Simulation summary

isolated Co adatom on Ta(110) under 1.5% biaxial compressive strain by r2SCAN+rVV10 (remark: functionals disagree on its spin) -> distance to the closest Ta atom at the transition state for the easiest surface hop 2.42 Å, Δz from the clean surface's topmost atom, at the saddle point of the hop with the lowest activation energy 1.87 Å, Bader charge at the transition state of the lowest-barrier hop -0.44 e, adatom spin moment magnitude (Hirshfeld) at the lowest-barrier hopping saddle point 1.85 μB